DFT results

Formula & System & Functional & Initial mean Bader charge of surface Sr later bonded to 1 added F [e] & Mean Bader charge of surface Sr bonded to 1 added F, after modification [e] & Mean d(Sr–O) of intact back bonds, pre-modification, surface Sr receiving 1 added F [Å] & Average backbond length to O after the modification for surface Sr bound to 1 of the added F (intact backbonds only) [Å] \\
\hline
clean SrO-terminated tetragonal SrTiO3(001) surface after substitution of 0.8 O nm⁻² by 2 F each & 1.21 nm² cell & r²SCAN+rVV10 & 1.61 & 1.64 & 2.667 & 2.702 \\